Calculated properties

Compound; Space group; Method; V/N [Å3/atom]
BeZnSe2; Pmc21; DFT-r2SCAN; 20
KCd2InTe2Se2; Fmm2, #42; DFT-PBEsol; 33
intermetallic Au7Sn; Fm-3m, #225; DFT-PBEsol; 18
NaAgO2; C2/m; SCAN; 13